First-principles data

DFT-r2SCAN gives Ge3Si5 in R3m (+1.6% uniaxial strain along [0001], other dimensions held) a total energy per atom referenced to zero strain of 3.139 meV atom⁻¹ and a uniaxial stress (tension positive) of 2.950 GPa.

MACE-MPA-0 (machine-learned potential) gives BeTe in F-43m (-0.75% strain applied along the [001] axis) a total energy per atom referenced to zero strain of 0.258 meV atom⁻¹ and a uniaxial stress (tension positive) of -0.469 GPa.

PET-OMAD-S (machine-learned potential) predicts that Li2RbCs3P2 in Pm (+3% uniaxial deformation along [100], cell otherwise fixed) has a total energy per atom referenced to zero strain of 2.246 meV atom⁻¹ and a uniaxial stress (tension positive) of 0.679 GPa.

OFR2 gives GeSi3 in P-4m2 ([100]–[001] shear strain: +1.5%) a total energy per atom referenced to zero strain of 1.062 meV atom⁻¹ and a σ_shear of 1.134 GPa.

DFT-r2SCAN gives Zn3CaBa2O3S3 in R3 ((0001)-plane biaxial strain: -4.5%) a total energy per atom referenced to zero strain of 34.95 meV atom⁻¹ and a mean in-plane stress σ∥ (positive = tensile) of -6.548 GPa.

DFT-PBEsol gives Ca3SiO in Imma ((001)-plane biaxial strain: +2%) a total energy per atom referenced to zero strain of 7.007 meV atom⁻¹ and a mean in-plane stress σ∥ (positive = tensile) of 2.700 GPa.

HISS gives B19 RhMo in Pmma (+2.4% strain applied along the [010] axis) (remark: doubtful) a total energy per atom referenced to zero strain of 12.71 meV atom⁻¹.

DFT-r2SCAN predicts that AuLa2LiO2Te2 in P-4m2 ((001)-plane biaxial strain: +1.5%) has a total energy per atom referenced to zero strain of 3.573 meV atom⁻¹ and a mean in-plane stress σ∥ (positive = tensile) of 1.721 GPa.

PET-OMat-S (machine-learned potential) gives Ni2LuSi2 in I4/mmm (-2% strain applied along the [100] axis) a total energy per atom referenced to zero strain of 3.147 meV atom⁻¹ and a uniaxial stress (tension positive) of -3.399 GPa.

PET-OMAD-S (machine-learned potential) gives delafossite CuLaO2 ((0001)-plane biaxial strain: +1.2%) a total energy per atom referenced to zero strain of 2.915 meV atom⁻¹ and a mean in-plane stress σ∥ (positive = tensile) of 2.132 GPa.

DFT-PBEsol gives TlCdCsCl6 in P312 ((0001)-plane biaxial strain: +0.75%) a total energy per atom referenced to zero strain of 0.368 meV atom⁻¹ and a mean in-plane stress σ∥ (positive = tensile) of 0.230 GPa.

r2SCAN+rVV10 gives GeSb2Se4 in R-3m (-2.25% uniaxial strain along [0001], other dimensions held) a total energy per atom referenced to zero strain of 2.063 meV atom⁻¹ and a uniaxial stress (tension positive) of -1.206 GPa.

PET-OMat-S (machine-learned potential) predicts that B2NP in Pmc2_1 ((001)-plane biaxial strain: +3.6%) has a total energy per atom referenced to zero strain of 37.35 meV atom⁻¹ and a mean in-plane stress σ∥ (positive = tensile) of 17.66 GPa.

DFT-PBEsol predicts that In3Pd2 in P-3m1 ((0001)-plane biaxial strain: -1.6%) (remark: doubtful: the k-mesh, or the interpolation on it, may be too coarse) has a total energy per atom referenced to zero strain of 5.390 meV atom⁻¹ and a mean in-plane stress σ∥ (positive = tensile) of -3.040 GPa.

DFT-PBEsol gives SnCu2Au2Sb in I4mm ((001)-plane biaxial strain: +1%) (remark: doubtful) a total energy per atom referenced to zero strain of 0.681 meV atom⁻¹.

MACE-MPA-0 (machine-learned potential) gives Cd2MgS3 in P3m1 (-3% biaxial (0001) strain at constant perpendicular cell length) a total energy per atom referenced to zero strain of 18.07 meV atom⁻¹ and a mean in-plane stress σ∥ (positive = tensile) of -4.062 GPa.

SOGGA11 predicts that BeSrSbH in P3m1 (-3% strain applied along the [0001] axis) has a total energy per atom referenced to zero strain of 3.887 meV atom⁻¹ and a uniaxial stress (tension positive) of -1.970 GPa.

vdW-DF3-opt2 gives hexagonal-diamond Ge in P63/mmc (+1% uniaxial strain along [1-100]) a total energy per atom referenced to zero strain of 0.684 meV atom⁻¹ and a uniaxial stress (tension positive) of 1.054 GPa.

SG4 predicts that TiCs2Se3 in Cmcm (+2% biaxial (010) strain at constant perpendicular cell length) has a total energy per atom referenced to zero strain of 3.634 meV atom⁻¹ and a mean in-plane stress σ∥ (positive = tensile) of 0.908 GPa.

DFT (LDA) gives CdAs2 in I4_122 ((001)-plane biaxial strain: -1%) a total energy per atom referenced to zero strain of 0.975 meV atom⁻¹ and a mean in-plane stress σ∥ (positive = tensile) of -0.652 GPa.

MS1 predicts that TlLiS in P3m1 ([0001]–[1-100] shear strain: +2.25%) has a total energy per atom referenced to zero strain of -1.702 meV atom⁻¹ and a σ_shear of -0.072 GPa.

DFT-PBEsol predicts that ZnCd3Se3Te in Cm (-0.75% strain applied along the [100] axis) has a total energy per atom referenced to zero strain of 0.237 meV atom⁻¹ and a uniaxial stress (tension positive) of -0.360 GPa.

TM gives orthorhombic AgCNS ((001)-plane biaxial strain: -1%) (remark: doubtful: it relaxed to a cell whose proportions differ from the given one's by over 8%) a total energy per atom referenced to zero strain of 0.633 meV atom⁻¹ and a mean in-plane stress σ∥ (positive = tensile) of -0.496 GPa.

MACE-MPA-0 (machine-learned potential) gives Rh6AlHf2Sc3 in Immm ((010)-plane biaxial strain: -2.4%) a total energy per atom referenced to zero strain of 9.449 meV atom⁻¹ and a mean in-plane stress σ∥ (positive = tensile) of -3.769 GPa.

DFT-HSE06 gives Fe2Si in P-3m1 ([0001]–[11-20] shear strain: +1.5%) (remark: doubtful) a total energy per atom referenced to zero strain of -2.419 meV atom⁻¹ and a σ_shear of -3.435 GPa.

DFT-r2SCAN predicts that rutile SnO2 in P4_2/mnm (+2.4% uniaxial deformation along [100], cell otherwise fixed) has a total energy per atom referenced to zero strain of 5.356 meV atom⁻¹ and a uniaxial stress (tension positive) of 5.806 GPa.

DFT-r2SCAN gives PbSnSSe in P2/m (-1.5% uniaxial strain along [100]) a total energy per atom referenced to zero strain of 0.937 meV atom⁻¹ and a uniaxial stress (tension positive) of -0.770 GPa.

PET-MAD-S 1.6 (machine-learned potential) predicts that Al3Ag4 in Immm ((001)-plane biaxial strain: -2%) has a total energy per atom referenced to zero strain of 4.395 meV atom⁻¹ and a mean in-plane stress σ∥ (positive = tensile) of -2.133 GPa.

MACE-MPA-0 (machine-learned potential) predicts that Ru2Ga3 in I4/mmm (+1.5% uniaxial strain along [100]) has a total energy per atom referenced to zero strain of 1.749 meV atom⁻¹ and a uniaxial stress (tension positive) of 2.566 GPa.

DFT-r2SCAN predicts that InScY2N4 in P4/mmm ((001)-plane biaxial strain: -1%) has a total energy per atom referenced to zero strain of 3.421 meV atom⁻¹ and a mean in-plane stress σ∥ (positive = tensile) of -3.929 GPa.

PET-OMAD-S+D3(BJ) (machine-learned potential) gives Bi4Te3S3 in Pmn2_1 ([010]–[100] shear strain: +1.5%) (remark: doubtful: it relaxed to a cell whose proportions differ from the given one's by over 8%) a total energy per atom referenced to zero strain of 0.266 meV atom⁻¹ and a σ_shear of 0.208 GPa.

DFT-PBEsol predicts that MgGeN2 in I-42d (-3.6% biaxial (110) strain at constant perpendicular cell length) has a total energy per atom referenced to zero strain of 36.57 meV atom⁻¹ and a mean in-plane stress σ∥ (positive = tensile) of -14.60 GPa.